compound	symmetry	case	functional	remark	result
CdSnAsP	I212121	-	r2SCAN+rVV10	-	density 5.27 g/cm³; energy above competing phases 4 meV/atom; cohesive energy 3.02 eV/atom
NbZrHf<sub>14</sub>O<sub>32</sub> (010) surface	No. 1	-	r2SCAN	-	surface energy 1.60 J/m2
Cu<sub>3</sub>Ni<sub>2</sub>La<sub>3</sub>	No. 63	-	r2SCAN+rVV10	-	elongation of the equilibrium shape 1.07; flatness of the equilibrium shape 1.062; share of the equilibrium shape on its main form of face 18 %; mean surface energy of the equilibrium shape 1.20 J/m²; formation energy of a 5 nm particle -0.003 eV per atom; sphericity of the equilibrium shape 0.94
calcite-type GaBO3	R-3c	-	HSE06	-	calculated least direct gap 6.26 eV; calculated band gap with spin-orbit coupling 6.25 eV
Cu<sub>2</sub>Mg (311) surface	No. 227	-	r2SCAN	on (311), O next to Mg, H to Cu	barrier to splitting adsorbed H2O in r2SCAN 0.40 eV; transition-state energy for splitting H2O in r2SCAN -0.416 eV
L21 InCu<sub>2</sub>Sc (211) surface	-	-	r2SCAN	-	surface energy 1.50 J/m2
Ba2PtO3	Imm2	gap: HSE06, wavelength: 589, thickness: 500	an independent-particle absorption spectrum (r2SCAN, shifted to HSE06's gap)	-	calculated height of the onset of absorption above the band gap 0.60 eV; refractive index at 589 nm 2.43; birefringence at 589 nm 0.311
TiMo2	I4/mmm	-	r2SCAN	-	calculated band gap 0.00 eV
HgPb<sub>2</sub>O<sub>2</sub>I<sub>2</sub>	No. 12	-	DD-r2SCANH with spin-orbit coupling	-	excess of the least direct gap over the band gap by DD-r2SCANH 0.29 eV
CuLaCaSi<sub>3</sub>	No. 69	-	r2SCAN	-	formation energy -0.69 eV/atom
PtY<sub>2</sub>Ge (100) surface	No. 11	-	PBEsol	-	surface energy 1.00 J/m2
Zn<sub>16</sub>PbSi<sub>7</sub>O<sub>40</sub>	No. 8	-	HSE06	-	calculated band gap 3.13 eV